Within PBEsol, V2FeGa (Ama2) is found to have an average DOS within approximately ±0.2 eV of the Fermi level of 0.631 states/eV per atom, a polycrystalline shear modulus in the Voigt-Reuss-Hill approximation of 107.5 GPa, a modulus of elasticity (Hill average) of 275.8 GPa, a Poisson's ratio (Voigt–Reuss–Hill average) of 0.283, a v$_L$ (polycrystal) of 6.763 km/s and a polycrystalline transverse sound velocity of 3.721 km/s. hexagonal Ge2 Ni3 Pd3 Si1 (P$\bar{6}$2m) was studied in PBEsol, where its compression modulus equals 196 GPa. Within HSE06, the (001) surface plane of monoclinic Nb6 Ti2 Zr1 (C2/m) (14.0 Å thin film) (remark: doubtful: it includes the strain energy of another functional's geometry) is found to have a surface energy γ of 2.22 J m⁻². Cr substituting for W (site 1 of 3) in Nb3W3Mo (Cm) (1 in 12) was studied in r²SCAN+rVV10, where its average DOS within approximately ±0.4 eV of the Fermi level equals 0.607 states/eV per atom.